Computed values

At the HSE06+BSE level, Mg₂SnSiN₄ (I4̄2m, tetragonal) (under an applied pressure of 4 GPa) shows a 589 nm refractive index with excitonic contributions included of 2.327.

In experiments on unstrained HfO2 (phase not stated), the refractive index is 1.95 (infrared). According to G0W0+BSE, HfO2 (Pca21) (-4.5% uniaxial strain along [001], other dimensions held) has a 589 nm refractive index with excitonic contributions included of 2.247.

According to SevenNet-l3i5 (machine-learned potential), NbVN₂ (Imm2, orthorhombic) has a bulk modulus B of 271 GPa.

According to DFT-HSE06, CuMn2As2O8 (P-1) (on the lattice of CuZn2As2O8) has a largest single-site spin moment (m_max) of 4.577 μ_B.

According to DFT-PBEsol, Mg₅PdSn (P4/mmm, tetragonal) has a wavenumber of the lowest-lying optical phonon at the Brillouin zone centre (negative if imaginary) of 97.60 cm-1.

According to DFT-r2SCAN, K₃NbS₄ (I4̄3m, cubic) has a density ρ of 2.408 g/cm³, an average nearest-neighbor distance of 2.620 Å, a lattice constant a of 7.757 Å and an avg. NN distance at the K site (4 neighbors) of 3.167 Å.

At the DFT-PBEsol level, Be₄ZrTi (Immm, orthorhombic) (+1% biaxial (001) strain at constant perpendicular cell length) shows an average DOS within approximately ±0.2 eV of the Fermi level of 0.562 states/eV per atom, a strain energy Es of 2.368 meV/atom and an average in-plane normal stress (+ tensile, − compressive) of 2.950 GPa.

According to DFT-HSE06, Cd₄Zn₂SeS₃Te₂ (C2, monoclinic) (ε_biax = -3% in the (001) plane) has a longest Se bond length in the first coordination shell of 2.635 Å and an out-of-plane strain normal to (001) of 3.710 %.